DFT results

| Compound | Symmetry | Functional | Remark | Energy of formation [eV per atom] |
|---|---|---|---|---|
| MnNiPdSe₆ | P312 | r2SCAN | not the ground state; doubtful: it includes the strain energy of another functional's geometry | -0.41 |